Simulation summary

[RPBE] Cl substituting for Si at the coincidence interface of Si-terminated NiSi2(111) with Si-terminated 3C-SiC(111), one solute atom per 1.13 nm², matched at 9:13 surface cells, rotated by 13.9°, SiC strained by 2.9% and 2.9% (remark: not checked against measurements; an idealized interface, with no sites tried inside the SiC): segregation energy at the most stable site, relative to a substitutional site in bulk NiSi₂ (negative = favorable segregation) = -1.68 eV